First-principles data

Within DFT (LDA), the TiNiZnIn (110) surface [F-43m] (6.6 Å thick) is found to have a density of states within about 0.2 eV of the Fermi energy of 0.806 states/eV per atom.
Within DFT-r2SCAN, Hf2TiVMo8 [P-4m2] is found to have a density of states within about 0.4 eV of the Fermi energy of 0.642 states/eV per atom and a ΔH_mix relative to TiV3Mo8 (P-4m2) and Hf3TiMo8 (P-4m2) of 4.270 meV atom⁻¹.
Within r2SCAN-L, Sc3Pt7Si4 [P-1] is found to have a density of states within about 0.4 eV of the Fermi energy of 0.452 states/eV per atom.
Within DFT-HSE06, a Fe dopant on a Si site in high-pressure clinoenstatite (magnesium metasilicate) (x_Fe = 12.5%) is found to have a calculated maximum gap around the Fermi energy of 2.338 eV, a calculated energy separation between the highest filled and lowest empty states of 2.338 eV, a net μ_spin per cell of 4 μ_B and a maximum local spin moment of 3.207 μ_B. When undoped MgSiO3 (enstatite, Pbca) is measured, the band gap is 8.8 eV (300 K, normal-incidence specular reflectance).
the La6Co2Pd (11-20) surface [P-31m] (10.4 Å thick) was studied in DFT-r2SCAN, where its mean distance to the closest neighbouring atom equals 2.620 Å, its slab thickness d between the centres of the outermost atoms equals 8.877 Å and its smallest interatomic separation equals 2.278 Å.
Within DFT-r2SCAN, Al substituting for Zn in Mg3Pt3Zn2 [P63/mcm] (1 in 8) is found to have a cell parameter a of 7.679 Å, a c-axis length of 5.136 Å, an average distance from the impurity site to the 8 nearest atoms of 2.633 Å and a change in average atomic volume of 0.070 %.
CaMg5Cu2 [Immm] was studied in DFT (LDA), where its density of states within about 0.2 eV of the Fermi energy equals 0.486 states/eV per atom.
The (001) surface plane of potassium uranate (K2UO4) [I4/mmm] (13.2 Å thick) was studied in SevenNet-0 (machine-learned potential), where its E_surf equals 0.22 J m-2.
the Sc4ZrRu5 (110) surface [P4/mmm] (9.0 Å thick) was studied in DFT (LDA) (remark: doubtful: it includes the strain energy of another functional's geometry), where its E_surf equals 2.28 J m-2.
Within DFT (LDA), a Zn dopant on a Co site in β-cobalt aluminide (site fraction 1/16) (remark: doubtful: it includes the strain energy of another functional's geometry) is found to have a substitution energy E_sub of 1.78 eV.
the RuRhCoAl (11-20) surface [P3m1] (4.1 Å thick) was studied in DFT-PBEsol, where its density of states within about 0.2 eV of the Fermi energy equals 1.365 states/eV per atom, its spin polarization around the Fermi energy equals -9.95 % and its maximum local spin moment equals 1.871 μ_B.
A neutral P-site vacancy in AsP [P3m1] (36-atom cell, As-rich growth conditions) was studied in HSE06+D3(BJ) (remark: doubtful: it includes the strain energy of another functional's geometry), where its formation energy E_f equals 2.29 eV.
A neutral Ge-site vacancy in Mg2RhAl4Ge2 [C2/m] (supercell of 36 atoms) was studied in optB86b-vdW, where its density of states within about 0.4 eV of the Fermi energy equals 0.275 states/eV per atom.
the LaIrSb (10-10) surface [P-62m] (12.9 Å thick) was studied in DFT-PBEsol, where its density of states within about 0.2 eV of the Fermi energy equals 0.472 states/eV per atom.
Within GAM, Hf substituting for La (site 1 of 2) in La3TiPd12 [P4/mmm] (1 in 6) is found to have a density of states within about 0.4 eV of the Fermi energy of 0.273 states/eV per atom.
A neutral Mn vacancy (site 2 of 3) in Mn5Al [Cmmm] (36-atom cell, Mn-rich) was studied in DFT-PBEsol (remark: doubtful), where its formation energy E_f equals 1.70 eV.